According to HSEsol, K2NaSiH3S2 (I4cm) has a calculated VBM–CBM gap of 4.27 eV.